Computed values

r²SCAN run on Zn2AuY3 [P-3m1, no. 164], substitutional Ni impurity at the Au site, 1 in 6 finished: a = 5.030 Å, unit-cell edge length c = 6.172 Å, doped-site bond distance d_avg, averaged over the 8 nearest neighbours = 3.005 Å, volumetric strain based on volume per atom = -1.039 %
r2SCAN+rVV10 run on Pd2GeSi(110) slab [P4mm, no. 99], 14.5 Å film (remark: doubtful: it includes the strain energy of another functional's geometry) finished: γ_surf = 1.00 J m-2
r²SCAN run on Y3SbO7 [Cmcm, no. 63], substitutional Ge impurity at the Sb site, 1 in 4 finished: total spin moment per cell = 1 Bohr magnetons, maximum site-projected spin moment = 0.178 Bohr magnetons
r2SCAN+rVV10 run on pyroxene-type GaBiO3, substitutional Hf impurity at the Bi site, 1 in 8 finished: calculated widest gap in the density of states around E_F = 1.379 eV, calculated electronic gap between occupied and empty levels = 0.566 eV
GGA-PBEsol run on NiMoAs [P-62m, no. 189] finished: density of electronic states g(E) within roughly 0.2 eV on either side of the Fermi level = 0.802 states/eV per atom, Hill-averaged shear modulus G_H = 88.51 GPa, Young's modulus (Voigt–Reuss–Hill average) = 235.5 GPa, elastic stiffness constant C11 = 348.2 GPa, elastic stiffness constant C12 = 181.2 GPa, elastic stiffness constant C13 = 176.0 GPa
optB86b-vdW run on AgAuSb(110) slab [F-43m, no. 216], 13.6 Å film finished: calculated electronic band gap = 0.00 eV
MS1 run on TiCu6GeSe8 [I-4m2], neutral Cu-on-Se antisite (next to 3 Cu and 1 Ge), 32-atom cell, from the pure elements (remark: doubtful: it includes the strain energy of another functional's geometry) finished: energy of formation = 2.17 eV
GAM run on ZnRu2Y3(101) slab [P4/mmm, no. 123], 12.9 Å film (remark: doubtful: it includes the strain energy of another functional's geometry) finished: γ_surf = 1.82 J m-2